{"compound": "MgO", "system": "substitutional Hg impurity at the Mg site (Hg_Mg), charge -1, spin 1/2, about Oh symmetry, nucleus: Mg with 6 O at 2.10 to 2.11 Å, 5.15 Å from the atom with the most spin, mean of 24 alike", "method": "DFT-HSE06", "remark": "the isotropic part lacks core polarization", "isotropic HFCC of magnesium-25 [MHz]": -0.51, "anisotropic ²⁵Mg hyperfine coupling constant b (A∥ = a + 2b) [MHz]": -0.03}
{"compound": "monoclinic HfO₂", "space_group": "P2₁/c", "system": "substitutional Nb impurity at the Hf site next to a substitutional Mg impurity at the Hf site (Nb_Hf–Mg_Hf), charge -2, spin 1/2, about C1 symmetry, nucleus: Mg with 6 O at 2.05 to 2.28 Å, part of the defect, 3.78 Å from the atom with the most spin", "method": "DFT-HSE06", "remark": "the isotropic part lacks core polarization", "isotropic HFCC of magnesium-25 [MHz]": -0.99, "anisotropic ²⁵Mg hyperfine coupling constant b (A∥ = a + 2b) [MHz]": -0.14}
{"compound": "AlN", "system": "substitutional Mg impurity at the Al site next to a substitutional Li impurity at the Al site (Mg_Al–Li_Al), charge -1, spin 1, about Cs symmetry, nucleus: Mg with 4 N at 2.01 to 2.05 Å, part of the defect, 2.02 Å from the atom with the most spin", "method": "r²SCAN on HSE06 geometries", "remark": "the isotropic part lacks core polarization", "isotropic HFCC of magnesium-25 [MHz]": 1.75, "anisotropic ²⁵Mg hyperfine coupling constant b (A∥ = a + 2b) [MHz]": -0.28}
{"compound": "HfZrO4", "space_group": "Pc", "system": "Mg on Hf's site next to Ta on Hf's site, polar orthorhombic phase, Hf and Zr in alternate (001) planes, charge -2, spin 1/2, about C1 symmetry, nucleus: Mg with 6 O at 2.07 to 2.30 Å, part of the defect, 3.59 Å from the atom with the most spin", "method": "r²SCAN on HSE06 geometries", "remark": "the isotropic part lacks core polarization", "isotropic HFCC of magnesium-25 [MHz]": -0.02, "anisotropic ²⁵Mg hyperfine coupling constant b (A∥ = a + 2b) [MHz]": -0.09}